Simulation summary

* rhombohedral ordered Ge₀.₅₆₂₅Si₀.₄₃₇₅ in R3m, no. 160, P-for-Ge substitution (site 6 of 9), 1 in 27: HSE computed largest Eg near the Fermi energy 0.888 eV, computed highest occupied to lowest unoccupied eigenvalue gap 0.000 eV
* tetragonal Ru₃IrCu₂Al₆ in P4/mmm, no. 123, neutral Al-site vacancy (next to 6 Al and 8 Ru), 48-atom cell: GGA-PBEsol D(E) averaged from about 0.4 eV below to about 0.4 eV above EF 0.569 states/eV per atom
* trigonal LaMnSbO₆ in P312, no. 149, neutral interstitial O, 27-atom cell: r²SCAN computed largest Eg near the Fermi energy 2.353 eV, computed highest occupied to lowest unoccupied eigenvalue gap 2.353 eV
* hexagonal PtAg₅ in P6̄2m, no. 189: r2SCAN+SOC D(E) averaged from about 0.2 eV below to about 0.2 eV above EF 0.283 states/eV per atom
* monoclinic HfWO₄ in C2/m, no. 12: HSE computed energy band gap 0.53 eV
* hexagonal Sr₅Al₆ in P6̄m2, no. 187, Ba-for-Sr substitution (14-fold site), 1 in 20: r2SCAN+SOC substitutional energy 0.10 eV
* (110) monoclinic BaMnAs₂O₈ surface in C2/m, no. 12, 8.9 Å film: GGA-PBEsol (remark: not the ground state) VBM depth below vacuum 5.89 eV
* (110) cubic ZrIrCoZn surface in F4̄3m, no. 216, 10.8 Å film: MS-PBEl D(E) averaged from about 0.2 eV below to about 0.2 eV above EF 0.640 states/eV per atom
* VMoCu10 in C2/m: r²SCAN (remark: doubtful) ΔEf 0.20 eV per atom
* (101) tetragonal Hf₅Fe₄Pd surface in P4/mmm, no. 123, 9.1 Å film: r²SCAN computed energy band gap 0.00 eV
* (010) orthorhombic copper germanium telluride surface in Imm2, no. 44, 6.3 Å film: GAM work function 4.59 eV
* orthorhombic Al₃NP₂ in Imm2, no. 44, Pb-for-Al substitution (next to 2 N), 1 in 27: GGA-PBEsol substitutional energy 2.46 eV
* monoclinic ordered FrNa₁.₅Li₀.₅P in Pm, no. 6: r²SCAN volume 31.1 Å^3/atom
* (112̄0) trigonal RbGaSbH surface in P3m1, no. 156, 8.7 Å film: N12 VBM depth below vacuum 3.74 eV
* orthorhombic Y₆Au₅Sn in Cmmm, no. 65, neutral antisite Sn on the Au sublattice (site 2 of 3), 36-atom cell, from the pure elements: r²SCAN (remark: doubtful) formation energy 0.54 eV
* RbNaCdO2 in C2/c, (001) surface, 7.2 Å film: GGA-PBEsol surface formation energy 0.48 J/m2
* (112̄0) trigonal Pt₃Pd₂Zn₄ surface in P3̄m1, no. 164, 8.5 Å film: r2SCAN+rVV10+SOC D(E) averaged from about 0.2 eV below to about 0.2 eV above EF 0.334 states/eV per atom
* Cd5ZnS2Te4 in P1, I substituting for Te (site 3 of 4), 1 in 8: SCAN+rVV10 (remark: doubtful: it includes the strain energy of another functional's geometry) substitutional energy 0.66 eV
* AgPbI3 in Cmc21, sheet, 1 layer: HSE06+D3(BJ) computed smallest direct gap 3.330 eV
* tetragonal Ti₆O₂N in P4₂/mnm, no. 136: HSE volume 12.0 Å^3/atom
* TiNi9Si2 in P4/mmm, neutral Ti vacancy, 48-atom cell, from the pure elements: DFT-LDA (remark: doubtful: it includes the strain energy of another functional's geometry) formation energy 4.55 eV
* hexagonal EuGaGe in P6₃/mmc, no. 194, neutral Eu-site vacancy (site 1 of 2), 36-atom cell, from the pure elements: GGA-PBEsol formation energy 3.22 eV
* ZnIn2S4 in Cm: r2SCANh computed energy band gap 1.07 eV; vs measured: ZnIn2S4 (layered): band gap = 2.87 eV (300 K, E perpendicular to c, absorption)
* (010) orthorhombic ordered InP₀.₂As₀.₂Sb₀.₆ surface in Imm2, no. 44, 4.5 Å film: GGA-PBEsol computed energy band gap 0.75 eV